Simulation summary

formula & space group & theory & volume [Å³/atom] \\
\hline
Sn3MgO4 & P4mm, No. 99 & r2SCAN+rVV10 & 17.3 \\